Q: What does DFT-PBEsol give for zinc-blende SiGe [F-43m] (+2.4% biaxial strain in the (110) plane)?
A: The energy relative to the unstrained cell is 13.43 meV/atom and the mean in-plane stress, positive in tension is 4.175 GPa.

Task: estimate the DFT-r2SCAN result for In2GaAlSb3As [P1] (+2% biaxial strain in the (001) plane, other dimensions held).
Answer: energy relative to the unstrained cell 8.552 meV/atom and mean in-plane stress, positive in tension 2.164 GPa

Q: What does DFT-r2SCAN give for rhombohedral potassium scandium chloride (K$_3$ScCl$_6$) [R$\bar{3}$] ([0001] axis strained uniaxially by +2.4%)?
A: The energy relative to the unstrained cell is 0.943 meV/atom and the uniaxial stress, positive in tension is 0.415 GPa.

Q: What does DFT-PBEsol give for wurtzite CdS [P63mc] (+2% uniaxial strain along [0001])?
A: The energy relative to the unstrained cell is 2.054 meV/atom and the uniaxial stress, positive in tension is 1.366 GPa.

Task: estimate the GFN1-xTB (tight binding) result for trigonal Ga$_2$AlPAs$_2$ [P3m1] (+1.5% (0001) biaxial strain).
Answer: energy relative to the unstrained cell 4.064 meV/atom and mean in-plane stress, positive in tension 1.884 GPa

Task: estimate the MS2 result for orthorhombic mercury magnesium selenide (HgMgSe$_2$) [Pmc2$_1$] (+1.2% (001) biaxial strain).
Answer: energy relative to the unstrained cell 1.950 meV/atom and mean in-plane stress, positive in tension 0.950 GPa

Q: What does optB88-vdW give for Al6P2AsSb3 [P3m1] (-1.5% biaxial strain in the (11-20) plane)?
A: The energy relative to the unstrained cell is 4.742 meV/atom and the mean in-plane stress, positive in tension is -1.943 GPa.

Task: estimate the r²SCAN+D3(BJ)-ATM result for Sn3GeO8 [P-4m2] (-1% biaxial strain in the (110) plane).
Answer: energy relative to the unstrained cell 1.692 meV/atom and mean in-plane stress, positive in tension -2.133 GPa

Q: What does DFT-r2SCAN give for weberite-type La$_3$TaO$_7$ ([100] axis strained uniaxially by -0.5%)?
A: The energy relative to the unstrained cell is 0.205 meV/atom and the uniaxial stress, positive in tension is -0.880 GPa.

Q: What does DFT-r2SCAN give for rhombohedral HgZn$_4$STe$_4$ [R3m] ([1$\bar{1}$00] axis strained uniaxially by +1%)?
A: The energy relative to the unstrained cell is 0.489 meV/atom and the uniaxial stress, positive in tension is 0.557 GPa.

Task: estimate the DFT-PBEsol result for triclinic TeSe$_3$O [P1] (-1% (010) biaxial strain).
Answer: energy relative to the unstrained cell 0.506 meV/atom and mean in-plane stress, positive in tension -0.356 GPa

Q: What does DFT-PBEsol give for rhombohedral Ge$_4$SnSSe$_4$ [R3m] (+2.25% strain along [1$\bar{1}$00], no Poisson relaxation)?
A: The energy relative to the unstrained cell is 3.713 meV/atom and the uniaxial stress, positive in tension is 2.322 GPa.

Q: What does SevenNet-l3i5 (machine-learned potential) give for tetragonal gadolinium copper manganese germanide (GdCuMnGe$_2$) [I$\bar{4}$m2] (-3.6% biaxial strain parallel to (100), zero out-of-plane strain)?
A: The energy relative to the unstrained cell is 26.03 meV/atom and the mean in-plane stress, positive in tension is -7.412 GPa.

Task: estimate the DFT-r2SCAN result for tetragonal Ag$_2$ScBO$_4$ [I$\bar{4}$] (+3.6% shear, axes [100] and [001]).
Answer: energy relative to the unstrained cell 0.824 meV/atom and shear stress 0.690 GPa

Q: What does MACE-MPA-0 (machine-learned potential) give for β-NaFeO2-type zinc germanium nitride (+2.25% biaxial strain parallel to (001), zero out-of-plane strain)?
A: The energy relative to the unstrained cell is 15.24 meV/atom and the mean in-plane stress, positive in tension is 8.643 GPa.

Q: What does rMS-RPBEl give for orthorhombic hafnium germanate [Cmmm] (+3% (001) biaxial strain)?
A: The energy relative to the unstrained cell is 17.99 meV/atom and the mean in-plane stress, positive in tension is 9.149 GPa.

Q: What does DFT-PBEsol give for titanium dioxide(B) [C2/m] ([001] axis strained uniaxially by +1.5%)?
A: The energy relative to the unstrained cell is 1.653 meV/atom and the uniaxial stress, positive in tension is 2.962 GPa.

Task: estimate the DFT-r2SCAN result for monoclinic KTlTeSe$_4$ [Cm] (+2.4% (001) biaxial strain).
Answer: energy relative to the unstrained cell 3.968 meV/atom and mean in-plane stress, positive in tension 0.818 GPa

Q: What does DFT-PBEsol give for MgO2 [Pa-3] (-4.5% biaxial strain in the (001) plane, other dimensions held)?
A: The energy relative to the unstrained cell is 44.97 meV/atom and the mean in-plane stress, positive in tension is -18.86 GPa.

Task: estimate the optB88-vdW result for TaNiGa [F-43m] (-1% biaxial strain in the (001) plane).
Answer: energy relative to the unstrained cell 2.969 meV/atom and mean in-plane stress, positive in tension -3.021 GPa

Q: What does SevenNet-0 (machine-learned potential) give for TiGaSi [Cmcm] (+2.4% biaxial strain in the (001) plane)?
A: The energy relative to the unstrained cell is 6.074 meV/atom and the mean in-plane stress, positive in tension is 2.633 GPa.

Q: What does r²SCAN+D3(BJ) give for SmYO2Br2 [Imma] (+0.5% biaxial strain in the (001) plane) (remark: doubtful)?
A: The energy relative to the unstrained cell is 0.427 meV/atom.

Q: What does PET-OMAD-S (machine-learned potential) give for cubic titanium trialuminide ([110] axis strained uniaxially by +1%)?
A: The energy relative to the unstrained cell is 0.774 meV/atom and the uniaxial stress, positive in tension is 1.538 GPa.

Q: What does DFT-PBEsol give for rhombohedral Pb$_4$SnSTe$_4$ [R$\bar{3}$m] (+2% (10$\bar{1}$0) biaxial strain)?
A: The energy relative to the unstrained cell is 5.694 meV/atom and the mean in-plane stress, positive in tension is 1.430 GPa.

Q: What does r²SCAN+rVV10 give for hexagonal molybdenum ditelluride [P$\bar{6}$m2] (+2% (0001) biaxial strain)?
A: The energy relative to the unstrained cell is 9.247 meV/atom and the mean in-plane stress, positive in tension is 2.640 GPa.

Q: What does DFT-r2SCAN give for tetragonal lead cadmium selenide (Pb$_6$CdSe$_7$) [I4/mmm] (-0.5% (110) biaxial strain)?
A: The energy relative to the unstrained cell is 0.587 meV/atom and the mean in-plane stress, positive in tension is -0.668 GPa.

Task: estimate the MACE-MPA-0 (machine-learned potential) result for ScSbSe [P4/nmm] (+4.5% uniaxial strain along [001]).
Answer: energy relative to the unstrained cell 13.14 meV/atom and uniaxial stress, positive in tension 3.532 GPa

Task: estimate the HISS result for cubic Ga$_4$Sb$_3$P [P$\bar{4}$3m] (-4.5% strain along [111], no Poisson relaxation).
Answer: energy relative to the unstrained cell 24.02 meV/atom and uniaxial stress, positive in tension -6.738 GPa

Task: estimate the DFT-r2SCAN result for chalcopyrite ZnSiSb$_2$ (+1% (100) biaxial strain).
Answer: energy relative to the unstrained cell 1.585 meV/atom and mean in-plane stress, positive in tension 0.911 GPa

Q: What does SCAN+rVV10 give for orthorhombic rubidium potassium iodide (Rb$_3$KI$_4$) [Cmmm] (-1% (001) biaxial strain)?
A: The energy relative to the unstrained cell is 0.722 meV/atom and the mean in-plane stress, positive in tension is -0.239 GPa.

Q: What does PET-OMAD-S+D3(BJ) (machine-learned potential) give for trigonal In$_2$GaTeSe$_2$ [P3m1] ([11$\bar{2}$0] axis strained uniaxially by -0.8%)?
A: The energy relative to the unstrained cell is 0.339 meV/atom and the uniaxial stress, positive in tension is -0.481 GPa.

Task: estimate the SevenNet-l3i5 (machine-learned potential) result for monoclinic CsRb$_2$InBr$_3$Cl [Pm] (+1.6% biaxial strain parallel to (001), zero out-of-plane strain).
Answer: energy relative to the unstrained cell 1.642 meV/atom and mean in-plane stress, positive in tension 0.359 GPa